First-principles data

According to DFT-HSE06, MoRh₄ (C2/m, No. 12) has a D(E) averaged from about 0.4 eV below to about 0.4 eV above EF of 0.806 states/eV per atom.

At the DFT-r2SCAN level, the (110) surface of V2CrMn (Fm-3m) (4.0 Å film) shows a mean nearest-neighbour distance of 2.309 Å, a geometric slab thickness excluding atomic radii of 1.913 Å and a shortest interatomic contact of 2.293 Å.

At the DFT-PBEsol level, a (010)-oriented Bi₂CaO₄ surface (Fdd2, No. 43) (6.0 Å film) shows a mean nearest-neighbour distance of 2.140 Å, a geometric slab thickness excluding atomic radii of 4.489 Å and a shortest interatomic contact of 2.096 Å.

According to DFT-r2SCAN, a (112̄0)-oriented AsIn₄P₃ surface (P3m1, No. 156) (10.5 Å film) has an electron affinity of 3.9 eV.

At the BEEF-vdW level, a neutral missing Zn atom (v_Zn) (site 3 of 3) in Cu₄MgZn₃ (P4/mmm, No. 123) (32-atom cell) shows a D(E) averaged from about 0.4 eV below to about 0.4 eV above EF of 0.265 states/eV per atom.

According to r2SCAN+SOC, a F substitutional on O (F_O) (site 4 of 8) in HfO₈Ta₂Ti (Cm, No. 8) (1 in 24) has a D(E) averaged from about 0.4 eV below to about 0.4 eV above EF of 0.139 states/eV per atom.

At the DFT-HSE06 level, a neutral Sb-on-Ge antisite defect (Sb_Ge) (6-fold site) in BiGeSbTe₄ (P2, No. 3) (28-atom cell, from the pure elements) (remark: doubtful: it includes the strain energy of another functional's geometry) shows a formation energy of 0.2 eV.

According to r2SCAN-L, MoSe₇TeTi₂Zr (Pm, No. 6) has a D(E) averaged from about 0.4 eV below to about 0.4 eV above EF of 0.496 states/eV per atom.

At the HISS level, a (110)-oriented AlNbNi₂ surface (P4/mmm, No. 123) (13.7 Å film) shows a work function of 4.4 eV.

At the r2SCAN+D3(BJ)-ATM level, Ba₂CuO₆W (I4/mmm, No. 139) shows a calculated widest gap in the density of states around EF of 0.926 eV and a calculated energy gap between occupied and unoccupied states of 0.654 eV.

According to DFT-r2SCAN, a Cu substitutional on Mg (Cu_Mg) in AuCa₄Mg (F4̄3m, No. 216) (1 in 4) has a unit-cell parameter a of 14.51 Å, a mean distance between the dopant and its 12 nearest neighbours of 3.453 Å and a relative change in volume per atom of -2.565 %.

According to DFT-HSE06, a Br substitutional on S (Br_S) in zinc-blende BeS (F4̄3m, No. 216) (6.25% Br) (remark: doubtful) has a total spin magnetic moment of the cell of 0.250 μB and a max. atomic spin moment ms of 0.012 μB.

According to DFT (LDA), a neutral missing vanadium atom (Va_V) (next to 1 Cr, 4 Mn and 9 V) in CrMnV₄ (P4/mmm, No. 123) (24-atom cell, from the pure elements) (remark: doubtful: it includes the strain energy of another functional's geometry) has a formation energy of 4.1 eV.

According to optB88-vdW, a Zr substitutional on Ta (Zr_Ta) in NbTaW₂ (F4̄3m, No. 216) (12.5% Zr) has a D(E) averaged from about 0.4 eV below to about 0.4 eV above EF of 0.747 states/eV per atom.

At the DFT-PBEsol level, a (110)-oriented FMoO₄Sc surface (C2/m, No. 12) (10.5 Å film) shows a valence band maximum below the vacuum level of 8.6 eV.

According to EAM (force field), Mo₂TaW (Imm2, No. 44) has a cell volume per atom of 16 Å³ per atom.